Simulation summary

At the r²SCAN level, OsSbS (space group P2_1/c) shows a ratio of the lattice thermal conductivity in r2SCAN at 300 K in the best direction to that in the worst of 1.4, a lattice thermal conductivity in r2SCAN at 300 K in the worst direction of 24.34 W/(m K), a mean width of the phonons, as a share of their frequency, in r2SCAN at 300 K of 0.3 %, a lattice thermal conductivity in its best direction at 300 K by the Boltzmann equation in r2SCAN of 33.03 W/(m K), a free path beyond which half of the heat is carried at 300 K by the Boltzmann equation in r2SCAN of 128.3 nm and a mean lattice thermal conductivity with one isotope of each element at 300 K by the Boltzmann equation in r2SCAN of 29.37 W/(m K). At the r²SCAN level, Na2ZnO2 (space group P2_1/c) shows a ratio of the lattice thermal conductivity in r2SCAN at 300 K in the best direction to that in the worst of 1.3, a lattice thermal conductivity in r2SCAN at 300 K in the worst direction of 2.61 W/(m K), a mean width of the phonons, as a share of their frequency, in r2SCAN at 300 K of 4.0 %, a lattice thermal conductivity in its best direction at 300 K by the Boltzmann equation in r2SCAN of 3.29 W/(m K), a free path beyond which half of the heat is carried at 300 K by the Boltzmann equation in r2SCAN of 17.3 nm and a mean lattice thermal conductivity with one isotope of each element at 300 K by the Boltzmann equation in r2SCAN of 2.91 W/(m K). According to r²SCAN, Ba2Pt3O8 (space group R-3m) has a ratio of the lattice thermal conductivity in r2SCAN at 300 K in the best direction to that in the worst of 1.6, a lattice thermal conductivity in r2SCAN at 300 K in the worst direction of 8.56 W/(m K), a mean width of the phonons, as a share of their frequency, in r2SCAN at 300 K of 1.0 %, a lattice thermal conductivity in its best direction at 300 K by the Boltzmann equation in r2SCAN of 13.98 W/(m K), a free path beyond which half of the heat is carried at 300 K by the Boltzmann equation in r2SCAN of 58.8 nm and a mean lattice thermal conductivity with one isotope of each element at 300 K by the Boltzmann equation in r2SCAN of 12.23 W/(m K). According to r²SCAN, FePS (space group P2_1/c) has a ratio of the lattice thermal conductivity in r2SCAN at 300 K in the best direction to that in the worst of 1.1, a lattice thermal conductivity in r2SCAN at 300 K in the worst direction of 61.92 W/(m K), a mean width of the phonons, as a share of their frequency, in r2SCAN at 300 K of 0.1 %, a lattice thermal conductivity in its best direction at 300 K by the Boltzmann equation in r2SCAN of 66.30 W/(m K), a free path beyond which half of the heat is carried at 300 K by the Boltzmann equation in r2SCAN of 76.8 nm and a mean lattice thermal conductivity with one isotope of each element at 300 K by the Boltzmann equation in r2SCAN of 67.63 W/(m K).